DFT results

Compound & Case & Method & Remark & Principal ⁴³Ca hyperfine coupling smallest in magnitude [MHz] & Principal ⁴³Ca hyperfine coupling of middle magnitude [MHz] & Largest-magnitude principal value of the ⁴³Ca hyperfine tensor [MHz] \\
\hline
w-AlN & Ca_Al-Zn_Al pair, charge 0, spin 1, about C1 symmetry, nucleus: Ca with 5 N at 2.17 to 2.82 Å, part of the defect, 2.23 Å from the atom with the most spin & HSE06 & the isotropic part lacks core polarization & -11.8 & -17.5 & -25.0 \\